Calculated properties

| Crystal | Space group | Theory | Result |
|---|---|---|---|
| tetragonal Heusler Rh2FeSn | - | optB86b-vdW | spin moment of Rh 0.38 μB; spin moment of Fe 3.11 μB |
| Rh2Si | Pnma | PBEsol | spin moment of Rh 0.00 μB |
| CsCl-type YRh | - | rVV10 | spin moment of Rh 0.00 μB |
| Heusler Rh2MnSn | - | AM05 | spin moment of Rh 0.00 μB; spin moment of Mn 3.62 μB |
| L21 Rh2MnGe | - | r2SCAN+D3 | spin moment of Rh 0.55 μB; spin moment of Mn 3.85 μB |